Calculated properties

KGaH2 in Cmcm | DFT-PBEsol | bulk modulus 21 GPa